Calculated properties

| Compound | Symmetry | Case | Method | Remark | Result |
|---|---|---|---|---|---|
| hydroxylated α-Al2O3(0001), with 15.3 bridging OH per nm² | - | C atom (in C10H24N3W; bonded to N and 3 C; one of 2 alike) of the adsorbed product of the step O-H* + W(NtBu)2(NMe2)2 → O-W(NtBu)2(NMe2)* + HNMe2, coverage 0.73 per nm² | PBEsol ΔSCF on r2SCAN+rVV10 geometries | its lab check passed, but had no case like this; the product may have lower forms | core-level C 1s binding energy (from the vacuum level of the adsorbate-free surface, calibrated to one measured line) 289.79 eV |
| diamond cubic Si | - | In_Si-Se_Si pair, charge 0, spin 1/2, about C3v symmetry, nucleus: Si with 4 Si at 2.36 Å, 3.71 Å from the atom with the most spin, mean of 6 alike | DD-PBE0 on HSE06 geometries | probably depends on the cell's size | net spin on the atom (in its Voronoi cell) 0.014 electrons |
| a 3-atom Co cluster on TiN(111), with a full layer of O in the places of the next N, and H on one O in three | - | - | r2SCAN+rVV10 | an idealized termination; this method missed its lab check; reactions weren't searched for, so a lower one may exist | energy of a form that breaks surface bonds, relative to the lowest intact form -2.53 eV |
| monoclinic HfO2 | P21/c | Sr on Hf's site next to Ta on Hf's site, charge 0, spin 1/2, about C1 symmetry, nucleus: Hf with 7 O at 2.03 to 2.27 Å, 3.89 Å from the atom with the most spin | r2SCAN on HSE06 geometries | - | net spin on the atom (in its Voronoi cell) 0.006 electrons |
| hexagonal Re | P6₃/mmc | migration of the F interstitial, parallel to [001], where diffusion is fastest | RPBE + harmonic transition-state theory on rescaled r2SCAN geometries and vibrations | not checked against measurements; most of the impurity would be trapped at vacancies, so a measured diffusivity would be lower; reaching this path from the most stable site may cost more | log10 of the diffusivity in m²/s (100 °C) -17.4; log10 of the diffusivity in m²/s (400 °C) -12.6; log10 of the diffusivity in m²/s (800 °C) -10.4; activation energy of diffusion (Arrhenius slope at 400 °C) 0.79 eV; log10 of the diffusion prefactor D0 in m²/s (400 °C) -6.7 |
| aqueous-phase cleavage of the SiH₂-Si backbond by HF on an edge of the H-capped Si10 cage model of Si(100) | - | with 3 extra explicit water molecules and 1 M etchant, via an associative route | ωB97M-V/C-PCM//B3LYP-D4 | this method missed its lab check; no saddle was found, so a constrained structure stands in for it | Gibbs energy of the second transition state relative to the separated reactants (Si-Si breaks, 25 °C) 116.4 kJ/mol |
| Cp2MoH2/O₂/H₂ thermal ALD process for Mo on Mo(111) | - | doses: 10 Pa for 2 s then 100 Pa for 10 s then 100 Pa for 10 s, with 5 s purges | a mean-field microkinetic model on optB88-vdW//rev-vdW-DF2 (worse than guessing on published processes) | this model missed its lab check; the precursor already loosens a ligand as it lands; the model has no sink for the precursor's carbon, so any that stays limits growth; no sign that the precursor is stable; saturation is unsure, as dense layers rebuild the surface | highest temperature of the ALD window (scanned from 50 to 400 °C) 400 °C |
| zinc-blende GaP | F4̄3m | Cl_P center, net spin moment: 0 μB for charge +2, 1 μB for charge +1 | r²SCAN | one charge is never the lowest (negative U); such barriers missed their lab check, and real ones can be far lower | classical capture barrier from the configuration-coordinate curves (electron capture at charge +2) 1.65 eV; Marcus capture barrier (electron capture at charge +2) 1.19 eV |
| interstitial O near the interface of non-crystalline Al₂O₃ on β-Ga₂O₃(2̄01) | - | d = 3.1 Å from interface 1 into a-Al₂O₃, first shell: 2 Al / 1 O (charge +2), 3 Al (charge -2) | HISS | one site in one model; the same calculation in HSE06 missed its lab check | transition level above valence band of β-Ga2O3 (0/-2) 3.58 eV |
| Ag substituting for Ir at the Σ3 (112)[11̄0] symmetric tilt grain boundary in IrAl with the CsCl structure | - | segregation site: most open Ir, boundary area per solute atom = 0.88 nm² | r²SCAN | not checked against measurements | segregation energy from a substitutional site in bulk IrAl (negative if bound) 0.02 eV |
| Si dangling bond (backed by two Si and one O) with added SH near the interface of HfO2/SiO2 on Si(001) | - | distance from interface 4 0.5 Å, within Si, underside (001) face adjoining SiO₂ | HISS | one site in one model; the site was built around H, so may be tight; a lower structure may be missing; its depth differs with its charge; not checked against measurements | binding energy (positive if bound) relative to a free SH radical (charge 0 before and after) 3.49 eV; binding energy (positive if bound) relative to a free SH radical (Fermi level at the VBM of Si) 3.13 eV; binding energy (positive if bound) relative to a free SH radical (Fermi level at mid-gap of Si) 3.49 eV; binding energy (positive if bound) relative to a free SH radical (Fermi level at the CBM of Si) 3.49 eV |
| SrTiO₃–SrZrO₃ perovskite superlattice with (001) orientation | - | stacking 1/3, all stresses relaxed, Pc structure, pc axes a ≤ b, single-domain state at 0 K, cell shape and size fixed | PBEsol | not checked against measurements; the cell is polar, so this may be a frozen ferroelectric's response; its force constants are noisier than usual; omits the quantum motion that keeps real SrTiO3 non-polar | polarization induced by 1 MV/cm (normal to the layers, in the softer sense) 4.43 μC/cm²; energy density stored at 1 MV/cm (normal to the layers, in the softer sense) 2.21 J/cm³ |
| the reaction CCHCHCC* → CCHCHC* + C* on Al/Ru-terminated RuAl(110) | - | - | harmonic transition-state theory on optB88-vdW//rev-vdW-DF2 | the same calculation in rev-vdW-DF2 missed its lab check on barriers | log10 of the forward rate constant in s⁻¹ (200 °C) -0.6; log10 of the forward rate constant in s⁻¹ (300 °C) 1.8; log10 of the forward rate constant in s⁻¹ (400 °C) 3.5; log10 of the backward rate constant in s⁻¹ (300 °C, per site at unit coverages) 0.1 |
| solid Cr(thd)3 | - | molecular crystal, C2/c, Z = 4 per primitive cell, hypothetical packing taken from the Sc analogue, ordered model of a disordered structure | r2SCAN-D4//rev-vdW-DF2 | the same calculation in rev-vdW-DF2 missed its lab check on differences between like compounds | static sublimation energy (no vibrations) 130.7 kJ/mol; sublimation enthalpy at 298 K (estimated as the static energy minus 2RT) 125.8 kJ/mol; D4 dispersion part of the static sublimation energy 107.3 kJ/mol |
| tetragonal-phase (P4mm) KNbO₃(001) with NbO₂-terminated SrNbO₃(001) top and bottom contacts shorted together | - | 17 cation planes thick, ending in KO, cubic perovskite SrNbO3 strained to fit the film, started as one domain, polarity named as it started | RPBE on r2SCAN+rVV10 geometries | not checked against measurements; the film split into two opposed domains, so its polarization and field are only means; sensitive to the k-mesh; carriers spilled into the film in r2SCAN+rVV10, so barriers and fields reflect a pinned band edge, not the interface; rough, as the potential in the film isn't linear | out-of-plane electric field in the film (negative if it opposes the polarization) 0.0 MV/cm |
| a-HfO₂ on a-InGaZn₄O₇ | - | Zn atom (bonded to 3 O at 1.99 to 2.06 Å and 1 N at 2.00 Å; bonded to the added N; 7.0 Å into the amorphous InGaZn4O7 from the interface) at N on O's site with added H (charge 0; 6.8 Å into the amorphous InGaZn4O7 from the interface) in a stack | PBEsol ΔSCF on HSE06 geometries | atoms' shifts narrowly missed their lab check; one small model of the interface | core-level Zn 2p binding-energy shift (relative to the same atom without the defect) -0.03 eV; initial-state part of the Zn 2p shift (relative to the same atom without the defect) 0.11 eV; final-state (screening) part of the Zn 2p shift (relative to the same atom without the defect) -0.14 eV |